otherwise H-terminated Si(110), band of the bend of SiH bonded to Ge and two Si (mixed with the bend of SiH bonded to three Si; 2 modes per cell) at the reacting site after the step SiHCl3(g) → SiHCl2* + Cl* (at two bonded surface atoms (bare Ge and bare Ge)), computational cell 1.3 nm² in area by DFT-PBEsol (remark: not checked against measurements; the product may have lower forms; rough, from few k-points) → infrared band strength per cell, summed over the two in-plane axes 720 km/mol